Simulation summary

Crystal & Case & Functional & Remark & Transition level above valence band of monoclinic HfO2 (0/-2) [eV] \\
\hline
an O vacancy near the interface of monoclinic HfO2(001) on amorphous SiO2 & 3.4 Å into the monoclinic HfO2 from interface 1, at a site bonded to 3 Hf & r2SCAN & one site in one model; the same calculation in HSE06 missed its lab check & 4.51 \\